Computed values

With RPBE//r2SCAN+rVV10, we obtain for the reaction AsH2* + H* → AsH* + H2(g) (elimination from an adsorbed fragment; the group's H leaves with the other site's H) at the two atoms of one dimer (Ge-AsH2 and Ge-H) on otherwise H-passivated Si(001)-2×1 surface (cell cross-section 2.36 nm² parallel to the surface) (remark: not checked against measurements; a spin crossing wasn't calculated; the path's product lies well above the lowest) an activation energy of the reverse reaction starting from the adsorbed products of 0.06 eV. Calculations on the reaction GeH4(g) → GeH3* + H* (dissociative adsorption) at two neighbouring rebonded atoms at a step's foot (bare Si and bare Si) on rebonded SB steps on clean Si(001)-(2×1) (cell cross-section 4.73 nm² parallel to the surface) with HSE06-D3(BJ)//r2SCAN+rVV10 (remark: r2SCAN+rVV10 missed its lab check on barriers; a structure isn't fully relaxed; the steps were kept buckled, though a level form with spins is lower in some methods) yield an activation energy for the back reaction of 2.25 eV. Calculations on the etch step *Hf + *OH + HCl(g) → *Hf-Cl + H2O(g) (HCl turning OH into H2O) on aminated m-HfO2(001) (3.8 bridging NH2/nm², 3.8 bridging OH/nm²) (simulation cell with a 1.06 nm² cross-section parallel to the surface) with RPBE//r2SCAN+rVV10 (remark: not checked against measurements; other bonds change too; the surface is metastable, as it has a lower form) yield an E_a,rev (from the adsorbed products) of 0.99 eV and an E_a,overall (largest rise from any state to a later one, incl. desorption) of 1.05 eV. With HSE06-D3(BJ)//r2SCAN+rVV10, we obtain for the etch step (*N)2(*NH)Si(NH2) + HF(g) → (*N)2(*NH)SiF + NH3(g) (HF replacing NH2, with a neighbouring group of the surface as the proton's relay) on β-Si3N4(0001) with 6.0 NH2 and 6.0 NH per nm² (1.50 nm² cell) (remark: r2SCAN+rVV10 missed its lab check on barriers; a higher saddle may lie on the way; the saddle covers only a later part of the step; the saddle covers only part of the step) an E_a,rev (from the adsorbed products) of 2.23 eV. Calculations on O vacancy near the amorphous HfO2/amorphous In3GaZn2O8 interface (1.2 Å into the amorphous HfO2 from interface 2, total charge +2, reaction: H in the O vacancy + H on a nearby anion → the vacancy + H2) with r2SCAN (remark: one path at one site in one model; an end point may not be fully relaxed; may include a change elsewhere in the stack; not checked against measurements) yield a barrier height for the reverse reaction of 0.43 eV. Calculations on a regular Hf-O bond near the interface of amorphous HfO2 on monolayer WSe2 (2.4 Å into the amorphous HfO2 from interface 1, total charge 0, reaction: Hf-O + H2O → Hf-OH + H-O) with HISS (remark: one path at one site in one model; the end is hardly a minimum; the products have a lower arrangement; not checked against measurements) yield a barrier height for the reverse reaction of 0.05 eV and a reaction energy ΔE_r (E_FS − E_IS) of 1.02 eV. With HSE06, we obtain for a trivalent silicon defect bonded to three Si atoms near the interface of HfO2/SiO2 on Si(001) (0.6 Å into the Si from interface 4, the lower (001) face of Si against SiO2, total charge 0, reaction: Si• + NH3 → Si-NH2 + H) (remark: one path at one site in one model; the bonds that change differ from those named; the released atom ends up bonded, not free; the products have a lower arrangement; not checked against measurements) a barrier height for the reverse reaction of 0.43 eV and a reaction energy ΔE_r (E_FS − E_IS) of 1.06 eV. Calculations on the reaction O-H* + SiH2(NEt2)2 → O-SiH2(NEt2)* + HNEt2 (first ligand exchange) on hydroxylated m-ZrO2(-111), OH_br density = 4.5 nm⁻² (br = bridging) (cell cross-section 1.33 nm² parallel to the surface) with rev-vdW-DF2//r2SCAN+rVV10 (remark: r2SCAN+rVV10 missed its lab check on barriers; a higher saddle may lie on the way; the by-product is still bonded) yield an activation energy of the reverse reaction starting from the adsorbed products of 0.03 eV. With ωB97M-V//r2SCAN+rVV10, we obtain for the reaction GeH4(g) + Cl* → GeH3* + HCl(g) (exchange with a surface group; the two bonds swap partners) at a surface Ge atom on Ge(110) surface with Cl termination (cell cross-section 1.36 nm² parallel to the surface) (remark: not checked against measurements; a state may be no true minimum; includes the strain of a crowded layer) an activation energy of the reverse reaction starting from the adsorbed products of 0.44 eV. With r2SCAN+rVV10, we obtain for the reaction O-H* + SiMe2(NMe2)2 → O-SiMe2(NMe2)* + HNMe2 (first ligand exchange) on α-cristobalite SiO2(101) with 4.9 single Si-OH groups per nm² (cell cross-section 1.63 nm² parallel to the surface) (remark: this method missed its lab check on barriers; a higher saddle may lie on the way; the by-product is still bonded) an activation energy of the reverse reaction starting from the adsorbed products of 0.01 eV. Calculations on a Si dangling bond (three Si back-bonds) near the interface of SiO2 on Si0.75Ge0.25(001) coherently strained to Si (0.8 Å into the Si0.75Ge0.25 from interface 2, total charge 0, reaction: Si-H → bare Si + H in a nearby bond) with HSE06 (remark: one path at one site in one model; more than one step, with one saddle converged; the products have a lower arrangement; this method missed its lab check) yield a barrier height for the reverse reaction of 0.54 eV. With r2SCAN, we obtain for an unsaturated bond on a Si atom bonded to three C atoms, close to the interface of SiO2 on 4H-SiC(1-100) (0.2 Å into the 4H-SiC from interface 1, total charge 0, reaction: Si• + H2 → Si-H + H) (remark: one path at one site in one model; the end was held apart, and is no minimum; a doubtful saddle; no saddle lies above both ends; the same calculation in HSE06 missed its lab check) a barrier height for the reverse reaction of 0.00 eV. With RPBE, we obtain for a •Si≡O_3 centre near the Si(001)/SiO2 interface (model 3) (3.6 Å into the amorphous SiO2 from interface 2, total charge 0, reaction: Si• + NH3 → Si-NH2 + H) (remark: one path at one site in one model; the bonds that change differ from those named; the products have a lower arrangement; not checked against measurements) a barrier height for the reverse reaction of 0.17 eV. With r2SCAN+rVV10, we obtain for the reaction N-H* + N-GaMe2* → (N)2GaMe* + CH4 (later ligand exchange; following N-H* + GaMe3 → N-GaMe2* + CH4; the grafted Ga is bonded to one N and one NH2 of the surface) on GaN(10-10) with Ga-NH2 and N-H surface groups, one on each top Ga and N atom (cell cross-section 0.99 nm² parallel to the surface) (remark: this method missed its lab check on barriers; a lower path may exist; other bonds change too) an activation energy of the reverse reaction starting from the adsorbed products of 1.17 eV. With r2SCAN, we obtain for V_O near the m-HfO2(001)/a-SiO2 interface (2.5 Å into the monoclinic HfO2 from interface 1, total charge 0, reaction: among the atoms of the O vacancy + H2, a step that breaks Hf-H and forms Hf-H and Hf-H) (remark: one path at one site in one model; a more direct path may be much lower; a doubtful saddle; no saddle lies above both ends; the path dips below its end; the products have a lower arrangement; not checked against measurements) a barrier height for the reverse reaction of 0.95 eV. Calculations on the reaction O-H* + Si2Cl6 → O-Si(SiCl3)Cl2* + HCl (first ligand exchange; SiCl3 = trichlorosilyl) on hydroxylated α-Al2O3(0001) surface (15.3 bridging OH nm⁻²) (cell cross-section 1.37 nm² parallel to the surface) with HSE06-D3(BJ)//r2SCAN+rVV10 (remark: r2SCAN+rVV10 missed its lab check on barriers; other bonds change too) yield an activation energy of the reverse reaction starting from the adsorbed products of 1.54 eV. Calculations on the etch step *IrBr2 + *Br → IrBr3(g) (the Ir is an adatom, and takes Br from the terrace) on Ir(111) with 1.0×10¹⁴ Br/cm² on its terrace (simulation cell with a 1.02 nm² cross-section parallel to the surface) with rev-vdW-DF2//r2SCAN+rVV10 (remark: not checked against measurements; a higher saddle may lie on the way; the product is barely a minimum) yield an E_a,rev (from the adsorbed products) of 0.04 eV. Calculations on a regular O atom near the interface of amorphous Al2O3 on bixbyite In2O3(001) (5.1 Å into the amorphous Al2O3 from interface 2, total charge +1, reaction: O-H → H on another O, sought towards the channel's middle) with HISS (remark: one path at one site in one model; not checked against measurements) yield a barrier height for the reverse reaction of 0.42 eV. Calculations on a vacant O site near the interface of orthorhombic-phase Hf0.5Zr0.5O2(100) on amorphous SiO2 (0.3 Å into the orthorhombic Hf0.5Zr0.5O2 from interface 1, total charge 0, reaction: the O vacancy + H2 → 2 H on its cations) with HISS (remark: one path at one site in one model; the bonds that change differ from those named; not checked against measurements) yield a barrier height for the reverse reaction of 1.84 eV. With HSE06, we obtain for a Si dangling orbital (•Si≡Ge2O) in the near-interface region of HfO2/SiO2 on (001)-oriented Si0.75Ge0.25 strained to the Si lattice (0.4 Å into the Si0.75Ge0.25 from interface 4, the lower (001) face of Si0.75Ge0.25 against SiO2, total charge +1, reaction: Si-H + H on an anion → bare Si + H2) (remark: one path at one site in one model; this method missed its lab check) a barrier height for the reverse reaction of 0.58 eV. With HISS, we obtain for host-network oxygen near the interface of a-InGaZn4O7 covered by a-HfO2 (3.1 Å into the amorphous HfO2 from interface 2, total charge +1, reaction: O-H → H on another O, sought towards the channel's middle) (remark: one path at one site in one model; the products have a lower arrangement; not checked against measurements) a barrier height for the reverse reaction of 0.26 eV and a reaction energy ΔE_r (E_FS − E_IS) of 0.20 eV. With HSE06, we obtain for a Ge dangling bond (backed by three Ge) near the interface of GeO2 on Ge(001) (0.9 Å into the Ge from interface 1, total charge 0, reaction: Ge-H + H2O → Ge-OH + H2) (remark: one path at one site in one model; the products have a lower arrangement; not checked against measurements) a barrier height for the reverse reaction of 0.76 eV and a reaction energy ΔE_r (E_FS − E_IS) of 1.02 eV. With RPBE, we obtain for an N dangling bond bonded to two Si, close to the interface of Si3N4 on (001) Si (4.3 Å into the amorphous Si3N4 from interface 2, total charge 0, reaction: N• + H2 → N-H + H) (remark: one path at one site in one model; not checked against measurements) a barrier height for the reverse reaction of 0.33 eV. With HISS, we obtain for a Ga dangling bond back-bonded to three N atoms near the interface of SiO2 on the polar faces of GaN (0.7 Å into the GaN from interface 1, the Ga face, (0001), of GaN against SiO2, total charge 0, reaction: Ga-H + H2O → Ga-OH + H2) (remark: one path at one site in one model; an end point may not be fully relaxed; more than one step, with one saddle converged; the path dips below its end; not checked against measurements) a barrier height for the reverse reaction of 0.53 eV. With HSE06, we obtain for O vacancy near the amorphous Al2O3/amorphous InGa3Zn2O8 interface (6.7 Å into the amorphous InGa3Zn2O8 from interface 2, total charge +2, reaction: H in the O vacancy + H on a nearby anion → the vacancy + H2) (remark: one path at one site in one model; not checked against measurements) a barrier height for the reverse reaction of 0.19 eV.